Computed values

Q: What does DFT-HSE06 give for CsRbTlBi (Imm2)?
A: The theoretical band-gap energy is 0.13 eV.

Q: What does DFT-r2SCAN give for PbLuCuSeS2 (Cmcm)?
A: The theoretical band-gap energy is 1.31 eV.

Task: estimate the DFT-HSE06 result for TlFe2AuCl8 (P-1).
Answer: theoretical band-gap energy 2.86 eV

Task: estimate the DFT-HSE06 result for Mg2GaVN4 (Pmn21).
Answer: theoretical band-gap energy 3.62 eV